Cu1 O4 Zn3 (#8) was studied in LDA, where its calculated electronic band gap equals 0.0 eV. Within PBE, a freestanding sheet of Mo1 Se4 V1 is found to have a calculated electronic band gap of 0.0 eV. Within vdW-DF2, Cd1 Rh2 Sn1 (#225) (under an applied pressure of 2.5 GPa) is found to have a calculated electronic band gap of 0.0 eV. Ca1 Hf2 O6 Sr1 (#38) was studied in HSE06@PBE, where its calculated electronic band gap equals 5.6 eV. gamma-germanium nitride was studied in PBE0@PBE, where its calculated electronic band gap equals 4.1 eV. Within B3PW91, Ge1 O3 Ti1 (#99) is found to have a calculated electronic band gap of 3.2 eV. Within PBEsol, SrCuFeO3 (P2/m) is found to have a calculated electronic band gap of 0.0 eV. Mo3 Te8 Ti1 (#187) was studied in rVV10, where its calculated electronic band gap equals 0.0 eV. Within HSE06@PBE, Cd2 S5 Se1 Te2 Zn6 (#35) (under biaxial strain of +1% in the (001) plane) is found to have a calculated electronic band gap of 1.7 eV. Within HSE03, Ge1 S3 Sn4 Te2 (#160) (remark: doubtful: the gap is so narrow that the bands may be crossed or inverted) is found to have a calculated electronic band gap of 0.0 eV. Nb1 O8 Ti1 V2 (#12) (under biaxial strain of +0.8% in the (010) plane) was studied in PBEsol, where its calculated electronic band gap equals 0.0 eV. Within HSE03, lanthanum lutetium oxide (LaLuO3) (#156) is found to have a calculated electronic band gap of 5.5 eV. In the lab, LaLuO3 (perovskite, Pnma) shows an optical gap of 5.6 eV. Within PBE, Al2 Cs2 O3 S1 (#166) is found to have a calculated electronic band gap of 3.4 eV. Within GW (G0W0@PBE), zinc blende aluminum phosphide (#216) (under biaxial strain of +0.5% in the (110) plane) is found to have a calculated electronic band gap of 2.3 eV. When unstrained AlP (F-43m) is measured, the band gap is 2.45 eV (300 K). Within PBEsol0, Al2 La1 Lu1 O6 (#121) (under biaxial strain of +3% in the (001) plane) is found to have a calculated electronic band gap of 6.3 eV. Ba2 Hf3 O9 Sr1 (#123) was studied in LDA, where its calculated electronic band gap equals 3.5 eV. Within LDA, WMo3S5Se3 (Pm) (+2.25% shear strain between [010] and [001]) is found to have a calculated electronic band gap of 0.7 eV. Al8 S3 Se5 (#8) was studied in HSE06@PBE, where its calculated electronic band gap equals 1.9 eV. Pd1 Pt1 Zn2 (#47) was studied in PBE, where its calculated electronic band gap equals 0.0 eV. Within HSE06@PBE, GaAlN2 (P3m1) (-2.4% biaxial strain in the (0001) plane) is found to have a calculated electronic band gap of 4.0 eV. aluminum oxide (Al2O3) (#160) (under an applied pressure of 7.5 GPa) was studied in HSE06@PBE, where its calculated electronic band gap equals 6.3 eV. Experiment gives Al2O3 (phase not stated) at ambient pressure a band gap of 9.0 eV (bulk). A-type scandia was studied in HSE06, where its calculated electronic band gap equals 5.2 eV. In experiments on Sc2O3 (bixbyite, Ia-3), the band gap is 6.3 eV. O8 Ru3 W1 (#47) ((001)-plane biaxial strain: +1%, cell clamped out of plane) was studied in TPSS, where its calculated electronic band gap equals 0.0 eV. Cs2 F2 Ga1 H4 Li1 (#12) was studied in HSE06@PBE, where its calculated electronic band gap equals 3.6 eV.